{"compound": "dithallium trisulfide (Tl2S3)", "space_group": "P3m1", "system": "(10-12) facet", "method": "r2SCAN", "remark": "may be polar", "surface formation energy [J m-2]": 0.18}
{"compound": "monocalcium gallate (CaGa2O4)", "space_group": "P2_1/c", "system": "(111) facet", "method": "r2SCAN", "surface formation energy [J m-2]": 1.26}
{"compound": "Ba4InO", "space_group": "Cmcm", "system": "(041) facet", "method": "r2SCAN+rVV10", "surface formation energy [J m-2]": 0.46}
{"compound": "AlCrO3", "space_group": "P63/mmc", "system": "(11-20) surface", "method": "r2SCAN", "surface formation energy [J m-2]": 2.15}
{"compound": "CaMg2F6", "space_group": "C2/m", "system": "(010) facet", "method": "r2SCAN", "surface formation energy [J m-2]": 0.69}
{"compound": "SnTaN2", "space_group": "P6_3/mmc", "system": "(0001) facet", "method": "r2SCAN", "surface formation energy [J m-2]": 0.40}
{"compound": "alpha-oxovanadium(IV) sulfate", "space_group": "P4/n", "system": "(001) facet", "method": "r2SCAN", "surface formation energy [J m-2]": 0.15}
{"compound": "niobium(IV) oxide (NbO2)", "space_group": "P2_1/c", "system": "(101) facet", "method": "r2SCAN", "surface formation energy [J m-2]": 1.36}
{"compound": "Ca6N2Te3", "space_group": "R-3c", "system": "(11-20) facet", "method": "r2SCAN+rVV10", "surface formation energy [J m-2]": 0.72}
{"compound": "Ag16HfTa14MoO48", "space_group": "R3", "system": "(01-12) facet", "method": "r2SCAN", "remark": "may be polar", "surface formation energy [J m-2]": 1.22}
{"compound": "ordered Mg0.2Cd0.8O", "space_group": "I4/m", "system": "(310) facet", "method": "r2SCAN", "surface formation energy [J m-2]": 0.79}
{"compound": "ThGe", "space_group": "P6_3/mmc", "system": "(11-28) facet", "method": "r2SCAN", "surface formation energy [J m-2]": 1.32}